First-principles data

r²SCAN+rVV10 gives ordered Na0.5Li0.5Ca2SbO (P2/m, no. 10) a net magnetization of 0.00 μB/atom.
r²SCAN predicts that CoFe3Al8N12 (P3m1) has a net magnetization of 0.00 μB/atom.
r²SCAN+rVV10 predicts that AgAlSe4Sn (I-4, no. 82) has a net magnetization of 0.00 μB/atom.
r²SCAN gives C2MoZr (R3m, no. 160) a net magnetization of 0.00 μB/atom.
r²SCAN+rVV10 predicts that HgIn2Te4 (P-42m, no. 111) has a net magnetization of 0.00 μB/atom.
r²SCAN+rVV10 gives BiIn2La2Sb3 (Pm, no. 6) a net magnetization of 0.00 μB/atom.
r²SCAN gives As2Fe2Mg (P2/c, no. 13) a net magnetization of 0.00 μB/atom.
r²SCAN predicts that MgZn2Sb2 (P-3m1) has a net magnetization of 0.00 μB/atom.
r²SCAN gives Ca4O5Sc2 (P-3m1, no. 164) a net magnetization of 0.08 μB/atom.
r²SCAN predicts that AlB4Ti (P6/mmm, no. 191) has a net magnetization of 0.00 μB/atom.
r²SCAN gives ordered CuGa0.6Al0.4Se1.8S0.2 (C2, no. 5) a net magnetization of 0.00 μB/atom.
r²SCAN gives zircon-type tantalum orthoborate a net magnetization of 0.00 μB/atom.